First-principles data

Formula	Space group	System	Theory	Result
Ga₂GeO₅	Pnma, no. 62	-	DFT (r2SCAN)	magnetic moment per atom 0.00 μ_B/atom
Ti₃SnO₈	Cmmm, no. 65	(100) face	DFT (r2SCAN)	surface energy 0.70 J/m2
Na2W2O7	Cmc21	-	r2SCAN+rVV10	magnetic moment per atom 0.00 μ_B/atom
Ni2Ga3Ge	R3m	-	DFT (r2SCAN)	modulus of rigidity (G) 45 GPa; elastic modulus 121 GPa
GdZn₃	Pnma, no. 62	(011) face	DFT (r2SCAN)	vacuum work function 3.61 eV
Sr₇Nb₆O₂₁	R3̄, no. 148	Clᵢ center	DFT (r2SCAN)	M_tot(host cell + one Cl atom) − M_tot(host cell) 0.00 μB
ordered Ge₀.₅Si₀.₅S₂	I4̄, no. 82	Niᵢ center	DFT (r2SCAN)	interstitial nickel binding energy -0.90 eV; V(host + one Ni atom) − V(host) -22.1 Å3; M_tot(host cell + one Ni atom) − M_tot(host cell) 0.00 μB
Zr₄CN₃	C2/m, no. 12	-	DFT (r2SCAN)	magnetic moment per atom 0.00 μ_B/atom
GaSbO₄	Cmmm, no. 65	-	DFT (r2SCAN)	mean atomic volume 10.8 Å^3/atom
Ba₃Mn₂IrO₉	R3̄m, no. 166	(202̄5) face	DFT (r2SCAN)	surface energy 0.95 J/m2
Li₄Sn₃Se₈	C2/m, no. 12	(111̄) face	DFT (r2SCAN)	surface energy 0.21 J/m2
ZrTeS	P3m1, no. 156	-	r2SCAN+rVV10	mean atomic volume 27.0 Å^3/atom